DFT results

## wolframite indium niobate, hole transport
HSE06 with spin–orbit coupling results
Seebeck coefficient at 900 K and a carrier concentration of 1e+18 cm⁻³: 861 μV/K
Seebeck coefficient at 900 K and a carrier concentration of 1e+19 cm⁻³: 663 μV/K
Seebeck coefficient at 900 K and a carrier concentration of 1e+20 cm⁻³: 465 μV/K
Seebeck coefficient at 900 K and a carrier concentration of 1e+21 cm⁻³: 270 μV/K

## YWN3 (R3c), holes
r2SCAN with spin–orbit coupling results
Seebeck coefficient at 900 K and a carrier concentration of 1e+18 cm⁻³: 828 μV/K
Seebeck coefficient at 900 K and a carrier concentration of 1e+19 cm⁻³: 630 μV/K
Seebeck coefficient at 900 K and a carrier concentration of 1e+20 cm⁻³: 432 μV/K
Seebeck coefficient at 900 K and a carrier concentration of 1e+21 cm⁻³: 238 μV/K

## PtIn<sub>6</sub>Ga<sub>2</sub>O<sub>8</sub> (Fm-3m), hole transport
HSE06 with spin–orbit coupling results
Seebeck coefficient at 900 K and a carrier concentration of 1e+18 cm⁻³: 809 μV/K
Seebeck coefficient at 900 K and a carrier concentration of 1e+19 cm⁻³: 624 μV/K
Seebeck coefficient at 900 K and a carrier concentration of 1e+20 cm⁻³: 425 μV/K
Seebeck coefficient at 900 K and a carrier concentration of 1e+21 cm⁻³: 223 μV/K

## ZnAlAsS (R3m), hole transport
HSE06 with spin–orbit coupling results
Seebeck coefficient at 900 K and a carrier concentration of 1e+18 cm⁻³: 632 μV/K
Seebeck coefficient at 900 K and a carrier concentration of 1e+19 cm⁻³: 436 μV/K
Seebeck coefficient at 900 K and a carrier concentration of 1e+20 cm⁻³: 253 μV/K
Seebeck coefficient at 900 K and a carrier concentration of 1e+21 cm⁻³: 108 μV/K

## rock-salt GeSe (Fm-3m), holes
r2SCAN with spin–orbit coupling results
remark: The undoped crystal's own electrons and holes change the coefficient by 10 μV/K or more up to 10¹⁸ per cm³ at 300 K, up to 10¹⁹ at 600 K and up to 10¹⁹ at 900 K, and the second set's often at heavier doping and lower temperature too. Those values hang on the gap, and on giving electrons and holes the same relaxation time. r2SCAN usually makes a gap too narrow. HSE06 gives these bands a gap of 0.14 eV
Seebeck coefficient at 900 K and a carrier concentration of 1e+18 cm⁻³: 34 μV/K
Seebeck coefficient at 900 K and a carrier concentration of 1e+19 cm⁻³: 78 μV/K
Seebeck coefficient at 900 K and a carrier concentration of 1e+20 cm⁻³: 155 μV/K

## Tl<sub>2</sub>SnAs<sub>2</sub>S<sub>6</sub> (P-3), hole transport
r2SCAN with spin–orbit coupling results
remark: The undoped crystal's own electrons and holes change the coefficient by 10 μV/K or more up to 10¹⁸ per cm³ at 900 K, and the second set's often at heavier doping and lower temperature too. Those values hang on the gap, and on giving electrons and holes the same relaxation time. r2SCAN usually makes a gap too narrow. HSE06 gives these bands a gap of 1.64 eV
Seebeck coefficient at 900 K and a carrier concentration of 1e+18 cm⁻³: 762 μV/K
Seebeck coefficient at 900 K and a carrier concentration of 1e+19 cm⁻³: 598 μV/K
Seebeck coefficient at 900 K and a carrier concentration of 1e+20 cm⁻³: 400 μV/K
Seebeck coefficient at 900 K and a carrier concentration of 1e+21 cm⁻³: 204 μV/K

## ZnHfF<sub>6</sub> (Fm-3m), electron carriers
HSE06 with spin–orbit coupling results
Seebeck coefficient at 900 K and a carrier concentration of 1e+18 cm⁻³: -567 μV/K
Seebeck coefficient at 900 K and a carrier concentration of 1e+19 cm⁻³: -370 μV/K
Seebeck coefficient at 900 K and a carrier concentration of 1e+20 cm⁻³: -184 μV/K

## La<sub>2</sub>AgGaS<sub>5</sub> (Cmc2<sub>1</sub>), hole transport
r2SCAN with spin–orbit coupling results
remark: The undoped crystal's own electrons and holes change the coefficient by 10 μV/K or more up to 10¹⁸ per cm³ at 900 K, and the second set's often at heavier doping and lower temperature too. Those values hang on the gap, and on giving electrons and holes the same relaxation time. r2SCAN usually makes a gap too narrow. HSE06 gives these bands a gap of 2.11 eV
Seebeck coefficient at 900 K and a carrier concentration of 1e+18 cm⁻³: 796 μV/K
Seebeck coefficient at 900 K and a carrier concentration of 1e+19 cm⁻³: 633 μV/K
Seebeck coefficient at 900 K and a carrier concentration of 1e+20 cm⁻³: 435 μV/K
Seebeck coefficient at 900 K and a carrier concentration of 1e+21 cm⁻³: 239 μV/K